{"compound": "CuAsTe", "space_group": "Pbcn", "method": "DFT (r2SCAN)", "density of states within about 0.4 eV of the Fermi level [states/eV per atom]": 0.187}
{"compound": "Mn4Pt2Pd2CoNi3", "space_group": "I4mm", "method": "r2SCAN-L", "density of states within about 0.4 eV of the Fermi level [states/eV per atom]": 0.822, "spin polarisation near the Fermi level [%]": -6.41, "largest spin moment on one atom [μB]": 3.785}
{"compound": "Si5Ge6C", "space_group": "Pm", "system": "at 6 GPa", "method": "DFT-LDA", "density of states within about 0.4 eV of the Fermi level [states/eV per atom]": 0.070}
{"compound": "VNi3Se4", "space_group": "P-43m", "method": "DFT (PBEsol)", "density of states within about 0.4 eV of the Fermi level [states/eV per atom]": 0.859}
{"compound": "MoNb2O6", "space_group": "P-31m", "system": "P-31m order with 33% unlike pairs", "method": "DFT (PBEsol)", "density of states within about 0.4 eV of the Fermi level [states/eV per atom]": 0.409, "energy relative to the P-31m order with 67% unlike pairs [meV/atom]": -89.67}
{"compound": "Ti3NbN2", "space_group": "Imma", "method": "DFT (PBEsol)", "density of states within about 0.4 eV of the Fermi level [states/eV per atom]": 0.517}
{"compound": "Ca4MgZn3Ge4", "space_group": "Imm2", "method": "hybrid DFT (HSE06)", "density of states within about 0.4 eV of the Fermi level [states/eV per atom]": 0.085}
{"compound": "La4Cu4As3P", "space_group": "Imm2", "system": "at 6 GPa", "method": "mTASK", "density of states within about 0.4 eV of the Fermi level [states/eV per atom]": 0.516}
{"compound": "ordered Hf0.5Zr0.5Cr3N4", "space_group": "Fmmm", "system": "on the lattice of HfZrTi6N8", "method": "DFT (PBEsol)", "density of states within about 0.4 eV of the Fermi level [states/eV per atom]": 0.560, "spin polarisation near the Fermi level [%]": 52.57, "largest spin moment on one atom [μB]": 2.681}
{"compound": "ordered HfS0.2Se0.8Te", "space_group": "P3m1", "method": "DFT (r2SCAN)", "density of states within about 0.4 eV of the Fermi level [states/eV per atom]": 0.225}
{"compound": "CrTe3Se8", "space_group": "P-3m1", "method": "PBEsol+SOC", "density of states within about 0.4 eV of the Fermi level [states/eV per atom]": 0.370, "largest spin moment on one atom [μB]": 2.640, "largest orbital moment on one atom, in size [μB]": 0.004}
{"compound": "GaMn2Nb", "space_group": "Fm-3m", "system": "no spin", "method": "AM05", "density of states within about 0.4 eV of the Fermi level [states/eV per atom]": 1.379}
{"compound": "In2La", "space_group": "Cmmm", "system": "on the lattice of CeIn2", "method": "r2SCAN+SOC", "density of states within about 0.4 eV of the Fermi level [states/eV per atom]": 0.581}
{"compound": "silver selenogallate (AgGaSe2)", "space_group": "Pmn2_1", "method": "MS1", "density of states within about 0.4 eV of the Fermi level [states/eV per atom]": 0.062}
{"compound": "RhIrMn3Se8", "space_group": "Cm", "system": "at 4 GPa", "method": "hybrid DFT (HSE06)", "remark": "not the ground state", "density of states within about 0.4 eV of the Fermi level [states/eV per atom]": 0.215, "spin polarisation near the Fermi level [%]": 86.41, "largest spin moment on one atom [μB]": 4.162}
{"compound": "Al4Rh5Ti3", "space_group": "Pmm2", "system": "on the lattice of Ti3Co5Al4", "method": "DFT-LDA", "density of states within about 0.4 eV of the Fermi level [states/eV per atom]": 0.557}